Computed values

Calculations on a (311)-oriented Pt surface (Fm-3m) (5.9 Å thick film) with DFT (PBEsol) yield a surface energy σ of 2.17 J/m². When Pt (Fm-3m) is measured, the mean surface energy is 2.28 J/m² (polycrystal).
Calculations on Fe4Pt2Pd2Ni (C2/m) with r2SCAN meta-GGA yield a net magnetic moment μ of 1.64 Bohr magnetons per atom.
With PBEsol+SOC, we obtain for LaCo2 (P6/mmm) a net magnetic moment μ of 0.43 Bohr magnetons per atom.
Calculations on a (100) film of Ta4N5 (around 14 angstroms thick, outermost nitrogen swapped out for carbon) with HSEsol yield a calculated energy gap of 0.00 eV.
With r2SCAN meta-GGA, we obtain for a neutral Y vacancy in Y2ScAs2 (P4/mbm) (30-atom cell, from the pure elements) a formation energy of 2.19 eV.
With HSE06+D3(BJ), we obtain for a sheet of Hf3Zr2S5Se5 (Cm) (1 layer) (remark: doubtful: it includes the strain energy of another functional's geometry) a ΔE_f of -1.55 eV per atom.
Calculations on a (010)-oriented TiCoP surface (Pnma) (7.0 Å thick film) with r2SCAN meta-GGA yield a surface energy σ of 2.83 J/m².
Calculations on a neutral missing Mg atom (V(Mg)) in Mg2Zr2Ti (I4/mmm) (65-atom supercell, referenced to the pure elements) with SOGGA (remark: doubtful: it includes the strain energy of another functional's geometry) yield a formation energy of 1.54 eV.
Calculations on a neutral Hf-on-Cu antisite defect (Hf(Cu)) in KCuHfS3 (Cmcm) (36-atom supercell, referenced to the pure elements) with SOGGA (remark: doubtful: it includes the strain energy of another functional's geometry) yield a formation energy of 0.29 eV.
Calculations on Ba3Sr2In4 (P-3m1) with HSE06 hybrid DFT yield a near-Fermi-level density of states (DOS, window half-width ≈ 0.4 eV) of 0.633 states/eV per atom.
Calculations on Al replacing Cr (Al(Cr)) in MgCoCrS4 (Imma) (substituted fraction x = 1/4) with r2SCAN+rVV10 yield a ΔE_sub of -0.60 eV.
Calculations on WReS2Se2 (Cm) with r2SCAN+D3(BJ) yield a mean spacing of neighbouring layers of 6.390 Å.